With LAK on r²SCAN geometries, we obtain for an In atom (bonded to 6 O; 3.53 Å from the defect) at an O vacancy with one H 2.8 Å away (charge -1; as H on metal; the missing O was bonded to 1 In, 1 Ga and 2 Zn; the metals nearest to the vacant site are Ga at 1.5 Å, In at 1.8 Å, Zn at 2.7 Å, Zn at 2.9 Å and Zn at 3.0 Å) in amorphous In-Ga-Zn oxide (In:Ga:Zn = 3:1:2) (remark: such values missed their lab check, which had only other elements; a learned potential made the glass; it may ionize in a larger cell; metals trap two of the electrons, and in HSE06 such forms are almost never as stable as charge +1) a quadrupole coupling C_Q of ¹¹⁵In of -180 MHz.

Calculations on SiH3N(CH3)2 adsorbed on Si-terminated Mo3Si(110) precovered with 3.7 N(CH3)2 per nm² (1.35 nm² cell) with rev-vdW-DF2 (remark: this method missed its lab check on clean surfaces; the layer rearranges into a higher form than its reference, and a lower one may exist; the search may have missed a lower arrangement of the layer) yield an adsorption energy (negative if bound) of -1.30 eV and a change in adsorption energy from the clean surface (positive if weaker) of 0.97 eV.

Calculations on the Ga-Ni pair (Ga(Si)–Ni(i)) in diamond cubic silicon (in its lowest form at each charge) with hybrid DFT (HSE06) yield a lowest principal value of the elastic dipole (positive if it expands the crystal) (charge 0) of 3.5 eV, a middle principal value of the elastic dipole (positive if it expands the crystal) (charge 0) of 6.7 eV and a highest principal value of the elastic dipole (positive if it expands the crystal) (charge 0) of 8.9 eV.

With DFT-PBEsol, we obtain for the band of the symmetric Hf-O stretch of OH bonded to two Hf (mixed with the bend of OH bonded to two Hf; Hf-O stretch of OH bonded to two Hf; 2 modes per cell) at the reacting site after the step O-H* + HfBr4 → O-HfBr3* + HBr on hydroxylated (-111) surface of monoclinic HfO2 with 2.3 terminal OH/nm² and 2.3 bridging OH/nm² (1.3 nm² cell) (remark: the product may have lower forms) a mean length of the stretching bonds of 2.103 Å.

With detailed balance with unit sticking on optB88-vdW//rev-vdW-DF2, we obtain for CH2CF2 adsorbed on Rh(100) (remark: the same calculation in rev-vdW-DF2 missed its lab check on binding energies) a log10 of the desorption rate constant in s⁻¹ (200 °C) of 2.2, a log10 of the desorption rate constant in s⁻¹ (300 °C) of 4.7 and a log10 of the desorption rate constant in s⁻¹ (400 °C) of 6.4.

With r²SCAN on HSE06 geometries, we obtain for a Pt substitutional on Al in alpha-alumina [#167] (charge -1, spin 1, about C3 symmetry, nucleus: Pt with 6 O at 2.09 to 2.22 Å, part of the defect and with the most spin) a net spin on the atom (in its Voronoi cell) of 1.330 electrons.

With r²SCAN+rVV10, we obtain for a freestanding rutile-type TiO2 (P42/mnm) nanosheet with (110) faces and a thickness of 6 cation layers (2×1 cell, bare, doped with 1 Al for Ti and 1 F for O per 38 Å² cell, dopants in the outermost cation layer) (remark: not checked against measurements) a shortest distance from Al to F of 3.58 Å and a mean change in the bond vectors far from the dopants of 0.01 Å.

Calculations on the O-O pair (O(N)–O(N)) in w-aluminum nitride (charge +1, spin 1/2, about Cs symmetry, nucleus: O with 4 Al at 1.87 to 2.00 Å, part of the defect, 2.0 Å from the atom with the most spin, mean of 2 alike) with r²SCAN on HSE06 geometries (remark: this charge is never the stable one; in a test radical the isotropic part was over 25% off the all-electron value) yield an isotropic ¹⁷O hyperfine coupling a of -178 MHz and an axial ¹⁷O hyperfine coupling b (A∥ = a + 2b) of -9.46 MHz.

With DD-PBE0 + transition-state theory with r²SCAN prefactors, we obtain for an O vacancy in amorphous InGaZnO4 (cooled at 3 K/ps) (168-atom sample no. 1) (remark: a learned potential made the glass; not checked against measurements) a log10 of the defect's diffusivity in cm²/s (at 100 °C, Fermi level at the conduction band minimum, with trapping at charge 0) of -23.7.

With r²SCAN+rVV10, we obtain for an initially bare α-MoO3(010) slab carrying 10.8 adsorbed HCl per nm² (1.29 nm² cell) (remark: a rebuilt layer, which a real surface needn't reach; from a provisional projection; the slab may be too thin) a mean H-O ICOHP (added H bonded to 1 O) of -8.75 eV and a mean H-O bond order ICOBI (added H bonded to 1 O) of 0.69.

With ωB97M-V/SMD//B3LYP-D4, we obtain for the third transition state in the aqueous oxidation of the Ga-P bond of Ga(OH)2(H2O)-PH2 (a cluster model of GaP) by H2O2 (2 further explicit waters, etchant at 1 mol/L, multistep oxidation; at this point: P-O forms, Ga-P breaks, O-O breaks and H transfer) (remark: probably too high, as this functional overestimates saddles with a long O-O bond) a Ga-P Wiberg bond order (bond to the leaving group) of 0.20, an intrinsic atomic orbital charge on the central Ga of 1.31 e and an intrinsic atomic orbital charge on the leaving P of 0.38 e.

Calculations on the reaction CH3CH2OH* → CH3CHOH* + H* on Ir(111) precovered with 2.9 CH2CHCH2 per nm² (1.03 nm² cell) with harmonic transition-state theory on r²SCAN+rVV10//rev-vdW-DF2 (remark: the same calculation in rev-vdW-DF2 missed its lab check on clean surfaces' barriers; any barrier to entering the layer is left out) yield a log10 of the reaction probability per collision from the gas (300 °C, if the layer doesn't block it) of -4.7.

Calculations on the Co_n cluster (n = 3) on silylated α-cristobalite SiO2(101) (OSiMe3 coverage 2.4 nm⁻², OH coverage 2.4 nm⁻²) (lowest flat-lying form) with r²SCAN+rVV10 (remark: may include a change of the surface itself; an atom lies within the surface; the flat form isn't level) yield a shortest Co-Co distance within the cluster of 2.17 Å, a shortest distance to a surface H atom of 1.82 Å, a net Bader charge on the cluster of 0.31 e, a net Hirshfeld spin moment on the cluster of 5.2 μB and an adhesion energy against the free cluster frozen in this shape (positive if bound) of 1.74 eV.

With transition-state theory on r²SCAN+rVV10, we obtain for the reaction GaCH3(g) + H* → GaH(CH3)* (insertion in a surface bond) at a surface Ge atom on H/Ge(001)-(2×1) (2.56 nm² cell) (remark: not checked against measurements; a lower path may exist) a log10 of the rate of crossing the barrier in s⁻¹ (from the gas at 1 Torr, per free site, 300 °C) of 2.3, a log10 of the rate of crossing the barrier in s⁻¹ (from the gas at 1 Torr, per free site, 400 °C) of 2.4, a log10 of the rate of crossing the barrier in s⁻¹ (from the gas at 1 Torr, per free site, 500 °C) of 2.4, a log10 of the rate constant of crossing the barrier in s⁻¹ (from the adsorbed state, 300 °C) of 7.4, a log10 of the rate constant of crossing the barrier in s⁻¹ (from the adsorbed state, 400 °C) of 8.1 and a log10 of the rate constant of crossing the barrier in s⁻¹ (from the adsorbed state, 500 °C) of 8.6.

Calculations on CH3CH2C on Al-terminated Ni2Al3(10-11) with rev-vdW-DF2 yield a shortest bond from adsorbate C to surface Al of 2.06 Å, a longest C-C bond length within the adsorbate of 1.56 Å and a longest C-H bond length within the adsorbate of 1.11 Å.

Calculations on interstitial C (C(i)) diffusion in zirconium disilicide [#63] (at the highest saddle for diffusion along [001], C next to 2 Si and 1 Zr, host Si displaced off the lattice sites) with DFT (r2SCAN) yield a vibrational energy ħω of C in the fixed host (lower of two modes across the path) of 53 meV and a vibrational energy ħω of C in the fixed host (higher of two modes across the path) of 108 meV.

With HISS, we obtain for interstitial O near the a-HfO2/a-InGa3Zn2O8 interface (0.0 Å into the amorphous HfO2 from interface 2, bonded to 2 O at charge +2, bonded to 2 Hf + 1 In + 1 Zn at charge -2) (remark: one site in one model; the defect moves or rebonds away from this site; its depth differs with its charge; the same calculation in HSE06 missed its lab check) a transition level above valence band of amorphous InGa3Zn2O8 (+1/0) of 1.57 eV.

With binary-encounter-Bethe (BEB) theory on G0W0 levels//ωB97X-D3(BJ), we obtain for gaseous Sn(Me-amd)2 (name: bis(N,N'-dimethylacetamidinato)tin) (remark: not checked against measurements) a total electron-impact ionization cross section at 50 eV of 35.9 Å², a total electron-impact ionization cross section at 70 eV of 37.5 Å², a total electron-impact ionization cross section at 100 eV of 36.1 Å², a total electron-impact ionization cross section at 200 eV of 28.2 Å², a total electron-impact ionization cross section at 500 eV of 16.4 Å² and a total electron-impact ionization cross section at 1000 eV of 9.89 Å².

Calculations on Ga(C2H5)2Cl + HCl → Ga(C2H5)Cl2 + C2H6 (gas-phase protonolysis) with transition-state theory with Eckart tunneling on PW6B95-D3(BJ)//ωB97X-D3(BJ) (remark: the same calculation in ωB97M-V missed its lab check on rates) yield a log10 of the rate constant in cm³ molecule⁻¹ s⁻¹ (100 °C, high-pressure limit) of -18.0, a log10 of the rate constant in cm³ molecule⁻¹ s⁻¹ (200 °C, high-pressure limit) of -17.0, a log10 of the rate constant in cm³ molecule⁻¹ s⁻¹ (300 °C, high-pressure limit) of -16.4 and a log10 of the rate constant in cm³ molecule⁻¹ s⁻¹ (400 °C, high-pressure limit) of -15.8.

Calculations on a Hf atom (in Cl3Hf; bonded to 3 Cl, and to 3 O of the surface) of reacted HfCl4 (split into Cl3Hf (on O and Y) and Cl (on Y)) on uncovered (111) face of Y2O3 in its bixbyite form (coverage 0.52 per nm²) with r²SCAN ΔSCF on r²SCAN+rVV10 geometries (remark: its lab check passed, but had no case like this; its calibration, in a metal, may not carry over; other products may be lower; less sure for a transition metal in a compound) yield a core-level Hf 4f7/2 binding energy (from the vacuum level of the adsorbate-free surface, calibrated to one measured line) of 20.94 eV.

With detailed balance with unit sticking on rev-vdW-DF2, we obtain for PH3 on Si-terminated Mo5Si3(110) (remark: this method missed its lab check on binding energies) a log10 of the desorption rate constant in s⁻¹ (200 °C) of 2.3, a log10 of the desorption rate constant in s⁻¹ (300 °C) of 4.8 and a log10 of the desorption rate constant in s⁻¹ (400 °C) of 6.5.

Calculations on the band of the symmetric N-H stretch of weakly hydrogen-bonded NH2 bonded to Si (2 modes per cell) at the reacting site after the step N-H* + HfI4 → N-HfI3* + HI on β-Si3N4(0001) with 6.0 NH2 and 6.0 NH per nm² (1.5 nm² cell) with r²SCAN+rVV10 (remark: not checked against measurements; the product may have lower forms) yield an infrared intensity (per cell, field normal to the surface) of 39 km/mol.

With r²SCAN+rVV10 on rescaled r²SCAN geometries, we obtain for S migration by the interstitial mechanism in RuO2 [P42/mnm] (remark: not checked against measurements; run without spin, though r2SCAN would give the crystal moments; a lower path may have been missed) a migration barrier for diffusion in three dimensions (without zero-point energy) of 1.68 eV and a migration barrier for diffusion in three dimensions (with zero-point energy from r2SCAN) of 1.61 eV.

With CCSD(T)//ωB97X-D3(BJ), we obtain for gaseous CrCp(NH2) (name: amido(cyclopentadienyl)chromium) (remark: not checked against measurements) a vertical ionization energy of 6.88 eV, an adiabatic ionization energy of 6.53 eV, an adiabatic electron affinity of 0.23 eV and an anion vertical detachment energy of 1.16 eV.

With RPBE//rev-vdW-DF2, we obtain for the reaction Ti(N(CH3)2)2Cl2* + H* → Ti(N(CH3)2)2Cl* + HCl* on Si/Ti-terminated Ti5Si3(0001) (remark: this method puts whole depositions too far uphill; the program warned about an electronic state) a reaction energy (each species adsorbed separately) of 2.07 eV.

With PBEsol on r²SCAN+rVV10 geometries, we obtain for paired Y_Hf and V_O at the 180° DW on (110) in o-Hf0.5Zr0.5O2 (Pca2_1) (with the tetragonal pattern reversed and the polar layers in register, cations ordered in planes that alternate along c, charge +1, defect at (0, 0, 0) and (0.25, -0.25, 0.25) of the non-polar parent's cell, 3-fold O site, one defect per 74 Å² of wall, wall moving with oxygen crossing the cation plane) (remark: not checked against measurements; depends on the cell's width; a lower path may be missing; an upper bound; uncorrected for its images' field, which can attract the wall) a barrier for the wall to step through the defect (easier direction) of 0.222 eV, a barrier for the wall to step through the defect (harder direction) of 1.036 eV, a highest overall climb for the wall to pass the defect (easier direction) of 1.174 eV and a highest overall climb for the wall to pass the defect (harder direction) of 1.174 eV.

With ωB97X-D3(BJ), we obtain for an intermediate of the gas-phase ligand exchange Mo(CH2CHCH2)4 + AlCl3 → Mo(CH2CHCH2)3Cl + Al(CH2CHCH2)Cl2 (singlet, with both the old and the new bonds) a Mo-C distance (bond that the reaction breaks) of 2.54 Å, a Mo-C Mayer bond order (bond that the reaction breaks) of 0.74, a Al-Cl distance (bond that the reaction breaks) of 2.24 Å, a Al-Cl Mayer bond order (bond that the reaction breaks) of 0.72, a Mo-Cl distance (bond that the reaction forms) of 2.61 Å and a Mo-Cl Mayer bond order (bond that the reaction forms) of 0.52.

With r²SCAN+rVV10, we obtain for a Ti atom (in Cl2Ti; bonded to 2 Cl, and to 4 Co of the surface) of the adsorbed product of the step TiCl3* → TiCl2* + Cl* (earlier: TiCl4 dissociates at its bond to Cl) on clean Co(0001) (coverage 1.19 per nm²) (remark: the product may have lower forms) a bond length Ti-Cl of 2.29 Å, a shortest bond length Ti-Co (to the surface) of 2.27 Å, a longest bond length Ti-Co (to the surface) of 2.80 Å and a height above the adsorbate-free surface's top heavy atom of 1.9 Å.

Calculations on the elementary step SiH3CH3* → SiH2CH3* + H* on CoSi(100) (Co/Si termination, CH3 precoverage 6.8 nm⁻²) (1.17 nm² cell) with harmonic transition-state theory on r²SCAN+rVV10//rev-vdW-DF2 (remark: the same calculation in rev-vdW-DF2 missed its lab check on clean surfaces' barriers; the layer rearranges into a higher form than its reference, and a lower one may exist; any barrier to entering the layer is left out; the slab's lower magnetic state isn't used) yield a log10 of the reaction probability per collision from the gas (300 °C, if the layer doesn't block it) of -0.7.

Calculations on a Cr substitutional on Ni in nickel monosilicide [#62] (rich limits set by the pure elements or spontaneous vacancies, ignoring other compounds) with PBEsol on r²SCAN geometries (remark: not checked against measurements) yield a solution energy (Ni-rich, Cr from bulk Cr) of 1.32 eV and a solution energy (Si-rich, Cr from bulk Cr) of 0.14 eV.

Calculations on an O atom (bonded to 3 Zr at 2.10 to 2.26 Å and 1 Y at 2.25 Å; bonded to the added Y; 4.5 Å into the monoclinic ZrO2(010) from the electrode's outer plane) at Y on Zr's site (2.9 Å into the monoclinic ZrO2(010) from the electrode's outer plane) in a stack of m-ZrO2(010) with TiN(001) top and bottom electrodes and 5.5 additional O atoms per nm² with PBEsol ΔSCF on r²SCAN geometries (remark: atoms' shifts narrowly missed their lab check; one small model of the interface; the oxide's binding energies are probably too high) yield a core-level O 1s binding energy (from the Fermi level, calibrated to one measured line) of 530.80 eV.

With r²SCAN molecular dynamics, we obtain for the recoil ejection of Ti from the surface of fluorinated anatase TiO2(001), with 4.7 terminal F per nm² (kick along the outward normal to the Ti atom, which has 5 Ti-O bonds to the surface and lies 1.67 Å below the highest atom, 1.28 nm² cell at 0 K, one trajectory after a recoil of 15.93 eV, the departing fragment being the kicked atoms with any ligands that hung on them, less any that have broken away) a magnetic moment within the departing fragment's atomic spheres (at 88.8 fs) of 0.00 μB, a magnetic moment within the departing fragment's atomic spheres (at 121.8 fs) of 0.00 μB and a magnetic moment within the departing fragment's atomic spheres (at 151.75 fs) of 0.00 μB.